tetragonal MgIr₄Zn₂Sn [P4/mmm] was studied in r²SCAN, where its imaginary dielectric function ε2 (interband only) at 3 eV equals 12 and its imaginary dielectric function ε2 (interband only) at 5 eV equals 6.6.

Within r²SCAN shifted to the HSE06 gap, Sr2PuNbO6 [C2/m] is found to have a n (E ∥ b, λ = 589 nm) of 2.72, a refractive index at 589 nm nearly normal to the ab plane of 2.69 and a refractive index n at 6° from [100] (λ = 589 nm) of 2.89.

Ni6GaSb [P4/mmm] was studied in HSE, where its maximum absolute site-projected moment within Ni spheres equals 0.85 μB.

monoclinic MnTiO₃ [C2/m] was studied in r²SCAN+U, where its Pugh's ratio B/G equals 3.01, its longitudinal elastic wave velocity (vl) equals 6.25 km/s, its transverse sound velocity equals 3.00 km/s, its average sound speed v_avg equals 3.37 km/s, its Debye temperature (ΘD) equals 442 K and its minimum lattice thermal conductivity κ_min equals 1.3 W/(m·K).

Within r²SCAN+U+rVV10, monoclinic NaLiVBr₆ [C2] is found to have a V–Br nearest-neighbor distance of 2.46 Å, a Li–Br nearest-neighbor distance of 2.65 Å and a Na–Br nearest-neighbor distance of 2.91 Å.

monoclinic CaSeO₃ [P2₁/c] was studied in r²SCAN+rVV10 shifted to the HSE06 gap, where its direct absorption onset at α = 1 μm⁻¹ equals 6.00 eV, its computed absorption edge offset above Eg equals 0.34 eV, its direct absorption onset at α = 10 μm⁻¹ equals 6.30 eV, its direct-transition absorption coefficient α(589 nm) equals 0.00 per μm and its theoretical maximum power conversion efficiency of a 0.5 μm thick solar cell from direct absorption equals 0.0 %.

Tl3CrBr6 [P21/c] was studied in r²SCAN+U+rVV10, where its absolute value of the spin moment μS at the Cr site (SOC included) equals 2.92 μB and its total spin moment (SOC included) equals 3.00 μB per formula unit.

Within r²SCAN+rVV10, tetragonal SrLa₂AlN [P4/mmm] is found to have a (ρλ)_max (worst transport axis) of 34.2 ×10⁻¹⁶ Ω m².